Relaxed structures from a DFT study of the aqueous cleavage of the Si-Si bond of Si(SiH3)F2-SiH3 (a cluster model of silicon) by HF2⁻; 6 further explicit waters

They can include metastable forms and fragments. Learned potentials proposed many of the starting structures.

The reactants' complex (4 F, 19 H, 6 O and 3 Si atoms, charge -1, singlet), relaxed in B3LYP-D4 in a continuum of water:
32
pbc="F F F"
F 2.418 4.376 -0.026
Si 1.63 2.928 0.024
F 1.604 2.577 -1.57
Si 3.07 1.482 1.187
Si -0.525 3.429 0.817
F 0.444 0.712 0.063
F -0.546 -0.464 1.802
O -2.158 -3.227 -0.589
O -0.787 -2.019 -2.729
O 1.469 -1.57 -1.131
O -2.993 -0.694 0.307
O -1.589 0.497 -1.79
O 0.2 -2.994 0.958
H 2.375 0.946 2.383
H 3.492 0.361 0.311
H 4.285 2.213 1.639
H -0.764 2.696 2.085
H -0.653 4.887 1.086
H -1.55 3.039 -0.182
H -0.091 0.085 1.039
H -1.357 -3.315 -0.03
H -2.563 -2.387 -0.269
H -1.32 -2.519 -2.068
H 0.078 -1.897 -2.272
H 1.206 -0.692 -0.784
H 1.183 -2.182 -0.42
H -2.603 -0.215 -0.464
H -2.299 -0.618 0.987
H -1.346 -0.349 -2.234
H -0.83 0.672 -1.194
H 0.564 -3.588 1.632
H -0.045 -2.171 1.431

The products' complex (4 F, 19 H, 6 O and 3 Si atoms, charge -1, singlet), relaxed in B3LYP-D4 in a continuum of water:
32
pbc="F F F"
F -1.773 0.036 2.982
Si -2.24 0.892 1.662
F -3.784 0.558 1.213
Si -0.858 2.369 0.474
Si 1.386 0.392 3.673
F -2.788 2.167 2.653
F -1.717 -0.455 0.66
O -0.282 1.117 -3.273
O 1.908 -0.537 -2.763
O 0.276 -2.69 -2.002
O 0.605 -2.018 0.608
O -1.811 -0.835 -2.104
O 2.586 -0.224 -0.12
H 0.245 1.694 -0.254
H -1.688 3.092 -0.53
H -0.265 3.392 1.376
H 1.018 -1.04 3.764
H 0.618 1.178 4.668
H 2.836 0.541 3.954
H -1.158 -1.569 -2.156
H -0.525 1.153 -4.211
H -0.906 0.461 -2.87
H 1.203 0.112 -2.994
H 1.414 -1.374 -2.62
H 0.404 -2.588 -1.022
H 0.267 -3.642 -2.182
H 1.326 -1.364 0.435
H -0.195 -1.47 0.726
H -1.871 -0.649 -1.147
H 2.378 -0.249 -1.089
H 1.109 0.902 2.311
H 2.281 0.647 0.178

An intermediate (4 F, 19 H, 6 O and 3 Si atoms, charge -1, singlet), relaxed in B3LYP-D4 in a continuum of water:
32
pbc="F F F"
F -0.872 -1.029 0.536
Si -0.597 -1.644 2.228
F 0.852 -0.815 2.207
Si -2.475 -0.456 3.005
Si -0.588 -3.804 1.296
F -0.256 -2.184 3.839
F -0.85 0.063 -3.565
O -0.807 2.193 -2.528
O -1.02 1.702 0.088
O 1.768 2.934 -2.785
O 2.581 0.815 -1.267
O 1.548 1.729 1.128
O 0.756 -1.124 -1.684
H -3.335 -1.343 3.839
H -3.332 0.118 1.933
H -2.039 0.669 3.883
H -0.336 -4.893 2.281
H 0.448 -3.911 0.23
H -1.903 -4.083 0.652
H 1.386 0.903 1.619
H -0.841 1.035 -3.107
H 0.121 2.54 -2.638
H -1.125 0.734 0.177
H -0.91 2.03 -1.544
H 2.157 2.201 -2.245
H 1.987 3.747 -2.305
H 3.473 0.441 -1.331
H 1.95 0.062 -1.442
H 2.01 1.43 0.31
H -0.118 1.852 0.465
H 0.17 -0.779 -2.392
H 0.195 -1.135 -0.881

An intermediate (4 F, 19 H, 6 O and 3 Si atoms, charge -1, singlet), relaxed in B3LYP-D4 in a continuum of water:
32
pbc="F F F"
F 0.684 2.53 1.864
Si 0.237 1.936 0.303
F -0.11 1.228 -1.323
Si -0.152 4.13 -0.631
Si -2.071 1.663 0.996
F 0.583 0.295 0.844
F 1.921 1.998 -0.185
O -2.25 -2.144 -0.315
O 1.199 -3.694 0.971
O -0.456 -1.211 -1.91
O -0.627 -1.829 1.829
O 1.703 -2.325 -1.337
O 3.324 -0.245 -0.674
H 0.875 4.669 -1.589
H -0.306 5.231 0.381
H -1.433 4.197 -1.414
H -2.774 2.975 1.204
H -2.284 0.945 2.3
H -2.971 0.933 0.038
H 2.317 -1.584 -1.09
H -1.78 -2.058 0.554
H -2.991 -1.518 -0.266
H 0.518 -3.1 1.368
H 0.739 -4.529 0.798
H -1.191 -1.581 -1.298
H -0.327 -0.24 -1.665
H -0.2 -0.98 1.558
H -0.924 -1.706 2.743
H 1.562 -2.85 -0.507
H 0.454 -1.708 -1.668
H 3.938 0.002 -1.382
H 2.795 0.568 -0.496

An intermediate (4 F, 19 H, 6 O and 3 Si atoms, charge -1, singlet), relaxed in B3LYP-D4 in a continuum of water:
32
pbc="F F F"
F -2.144 2.61 -1.673
Si -0.633 2.417 -1.064
F 0.162 1.194 -1.827
Si 0.189 3.739 0.689
Si 3.114 0.623 0.46
F -1.297 1.226 0.056
F -0.004 3.535 -2.185
O 1.477 -2.582 -0.628
O -2.595 -1.047 -0.737
O -0.367 -1.562 -2.343
O 0.27 0.007 2.024
O -2.248 -3.07 1.031
O 0.201 -2.484 1.587
H -0.579 5.017 0.685
H 1.616 4.085 0.46
H 0.053 3.136 2.038
H 3.251 1.703 -0.607
H 3.368 -0.564 -0.485
H 4.546 0.702 0.989
H -2.836 -2.979 1.797
H 2.15 -1.876 -0.558
H 0.817 -2.237 -1.289
H -2.236 -0.186 -0.431
H -3.456 -0.85 -1.137
H -1.212 -1.507 -1.842
H -0.076 -0.633 -2.375
H 1.172 0.267 1.637
H -0.366 0.424 1.408
H -2.489 -2.329 0.419
H 0.721 -2.572 0.699
H 0.204 -1.461 1.802
H -0.771 -2.746 1.4
